Ir₂Cu₃(101̄1) surface (R3̄m, no. 166), t_film = 6.9 Å / HISS / work function Φ: 4.87 eV
FeRhCu₂ (I4̄m2, no. 119), Zn incorporated on the Fe sublattice (ZnFe), sublattice concentration 1/8 / PBEsol / lattice constant a: 3.690 Å / cell length c: 7.108 Å / average distance from the impurity site to the 12 nearest atoms: 2.592 Å / change in average atomic volume: 0.401 %
RhCuSe₄(100) surface (P2/m, no. 10), t_film = 19.2 Å / PET-OMat-S (machine-learned potential) / specific surface energy: 0.36 J m-2
Ti₂CuAl₄ (R3m, no. 160) / r2SCAN / density of states within about 0.2 eV of the Fermi energy: 0.738 states/eV per atom
PtSnS(100) surface (Pca2₁, no. 29), t_film = 9.2 Å / HSE12 (remark: doubtful: the k-points may have missed a band edge, or a crossing of bands) / computed lowest direct bandgap: 0.959 eV
Mn₂NiPd₉Ga₂ (Cm, no. 8), well-separated dopants / LDA / density of states within about 0.4 eV of the Fermi energy: 0.979 states/eV per atom / DOS spin polarization near EF: 10.27 % / total spin moment per cell: 15.94 μ_B / maximum spin magnetic moment on a single atom: 3.654 μ_B
manganese telluride (I4̄m2, no. 119), Se incorporated on the Te sublattice (SeTe), sublattice concentration 1/16 / LDA+U / total spin moment per cell: 0.000 μ_B / maximum spin magnetic moment on a single atom: 4.434 μ_B
Ti₂GaN MAX phase / vdW-DF-cx / density of states within about 0.4 eV of the Fermi energy: 0.440 states/eV per atom
Sc₂S (P6₃mc, no. 186), Se incorporated on the S sublattice (SeS), sublattice concentration 1/8 / GAM / density of states within about 0.4 eV of the Fermi energy: 0.982 states/eV per atom
MgYAl (P6̄2m, no. 189) / r2SCAN+SOC / computed band gap: 0.00 eV
AuRhO₂(101̄0) surface (P6₃/mmc, no. 194), t_film = 8.0 Å / HISS+SOC (remark: doubtful) / computed band gap: 1.42 eV
Ga3AlBAs5 (Cm), (010) surface, 3.9 Å film / PBEsol+D3(BJ) / conduction band minimum below the vacuum level: 3.64 eV